First-principles data

Calculations on HgIn2NbF6 [R-3] with r²SCAN+rVV10 yield an optical transmission window width above the lowest-energy plasmon of 1.51 eV, a hyperbolic window width ΔE of 3.23 eV, a chroma of 2, a CIELAB lightness of 80, a CIELAB a* of 1 and a b* color value (+ yellow, − blue) of 2.
Calculations on Ti4CNF4 [P2/m] with r²SCAN+rVV10 yield an optical transmission window width above the lowest-energy plasmon of 0.00 eV, a hyperbolic window width ΔE of 1.36 eV, a chroma of 4, a CIELAB lightness of 77, a CIELAB a* of 0.00 and a b* color value (+ yellow, − blue) of 4.